Computed values

* InGaZnO₄ (amorphous, quench rate = 270 K/ps), O atom (bonded to 3 In and 1 Ga; to 2 In and 1 Ga without the defect; 3.63 Å from the defect) at an O vacancy holding one H (charge -1; as H on metal; the missing O was bonded to 2 In and 1 Ga; nearest metals Zn at 1.5 Å, In at 1.9 Å, Zn at 2.1 Å, Zn at 2.6 Å and Ga at 3.0 Å): r2SCAN meta-GGA (remark: such values missed their lab check; a learned potential made the glass; metals trap two of the electrons, and in HSE06 such forms are almost never as stable as charge +1; includes a lasting rearrangement of the glass) ¹⁷O QCC (C_Q) 4.27 MHz, quadrupolar asymmetry parameter η_Q 0.46
* non-crystalline In-Zn oxide of metal composition In:Zn = 1:1, O atom (bonded to 3 In and 1 Zn; 2.50 Å from the defect) at an O vacancy (charge +2; the missing O was bonded to 4 In; nearest metals In at 2.1 Å, In at 2.3 Å, In at 2.6 Å, In at 2.7 Å and Zn at 3.0 Å): r2SCAN meta-GGA (remark: such values missed their lab check; a learned potential made the glass; includes a lasting rearrangement of the glass) ¹⁷O QCC (C_Q) 2.49 MHz, quadrupolar asymmetry parameter η_Q 0.36